Task: estimate the HSE06 on r²SCAN geometries result for a Ga atom (bonded to 4 O at 1.81 to 1.87 Å) in a-InGaZnO$_{4}$ (low density, 5.53 g/cc) (quenched structure 4, no defects) (remark: such values missed their lab check; a learned potential made the glass).
Answer: quadrupole coupling C_Q of ⁷¹Ga 19.9 MHz